Calculated properties

HISS predicts that Zn5Mg2S7 (R3m) has an effective mass of electrons of 0.23 mₑ.
HSE06+D3(BJ) gives C7H6N4O (P-1) (remark: doubtful) an effective mass of electrons of 4.62 mₑ.
DFT (LDA) gives C3H5N3O8 (Cmc21) (-1.5% biaxial strain in the (001) plane) (remark: doubtful) an effective mass of electrons of 6.63 mₑ.
HSE06+D3 gives La2GeBr2 (R-3m) (in the La2SnBr2 lattice) an effective mass of electrons of 0.48 mₑ.
hybrid DFT (HSE06) predicts that GaAlN2 (P3m1) (+2.4% strain along [11-20], no Poisson relaxation) has an effective mass of electrons of 0.25 mₑ.
rVV10 predicts that tungstenite (WS2) (P63/mmc) has an effective mass of electrons of 0.56 mₑ.
DFT (PBEsol) predicts that YLaO3 (R-3) ((11-20) plane strained biaxially by -1.5%) has an effective mass of electrons of 0.59 mₑ.
DFT (PBEsol) predicts that TlCs2As (Amm2) has an effective mass of electrons of 0.54 mₑ.
r2SCAN+D3(BJ) predicts that Sn3MgO4 (P4mm) (at 2 gigapascals) has an effective mass of electrons of 0.39 mₑ.
DFT (PBEsol) predicts that Mn2Ag2ZnO6 (R-3) has an effective mass of electrons of 1.85 mₑ.
DFT (r2SCAN) predicts that Pb2ScBiO6 (R-3) (-0.75% uniaxial strain along [0001]) has an effective mass of electrons of 0.55 mₑ.
HLE17 predicts that C8H6S2 (P21/c) (ε_[001] = -1.5%, uniaxial) has an effective mass of electrons of 3.76 mₑ.
r2SCAN+D3(BJ) gives C2N2O6S2 (C2/c) (remark: doubtful) an effective mass of electrons of 4.39 mₑ.
SCAN+rVV10 gives Li2HgSiSe4 (Aem2) an effective mass of electrons of 0.27 mₑ.
DFT (LDA) gives BiSr2I (R-3m) an effective mass of electrons of 0.33 mₑ.
DFT (PBEsol) predicts that Mg3Zn3S2Se4 (P3m1) has an effective mass of electrons of 0.15 mₑ.
r2SCAN+D3(BJ) predicts that SnZrHfS6 (R-3) has an effective mass of electrons of 0.57 mₑ.
SCAN predicts that a sheet of Sb4S3Se3 has an effective mass of electrons of 0.22 mₑ.
r2SCAN+D3(BJ) gives As2SSe2 (C2/m) (at 0.5 gigapascals) an effective mass of electrons of 0.16 mₑ.
HISS predicts that C34H20F4O2 (P-1) (at 3 gigapascals) (remark: doubtful) has an effective mass of electrons of 2.01 mₑ.
SCAN predicts that YbFCl (P4/nmm) (at 6 GPa) has an effective mass of electrons of 0.46 mₑ.
DFT (r2SCAN) gives ramsdellite TiO2 (Pnma) (ε_[010] = +1.5%, uniaxial) an effective mass of electrons of 2.69 mₑ. When unstrained TiO2 (anatase, I41/amd) is measured, the electron mass is 1 m_e (approximate).
DFT (r2SCAN) gives orthorhombic Ta3N5 an effective mass of electrons of 0.45 mₑ.
DFT (PBEsol) predicts that ZnScInO4 (R3m) has an effective mass of electrons of 0.26 mₑ.
r2SCAN+rVV10 predicts that BiCrBr6 (C2) has an effective mass of electrons of 1.76 mₑ.
DFT (LDA) gives Tl3SeO4F (I4/mcm) (remark: doubtful) an effective mass of electrons of 0.52 mₑ.
r2SCAN+D3(BJ)-ATM predicts that NaRbCsAs (P63mc) (at 1 gigapascals) has an effective mass of electrons of 0.18 mₑ.
r2SCAN+D3(BJ) predicts that C6H5FN2 (P-1) (remark: doubtful) has an effective mass of electrons of 5.38 mₑ.
DFT (r2SCAN) gives ZnAg2Hf2F14 (C2/m) an effective mass of electrons of 1.68 mₑ.
DFT (r2SCAN) predicts that Cd3PbSeTe3 (Pmm2) ((001) plane strained biaxially by +1%) has an effective mass of electrons of 0.27 mₑ.
DFT (r2SCAN) gives Al5Ga2P7 (R3m) (ε_[11-20] = -2%, uniaxial) an effective mass of electrons of 0.35 mₑ.
r2SCAN+D3(BJ) predicts that CO2 (Pa-3) has an effective mass of electrons of 0.71 mₑ.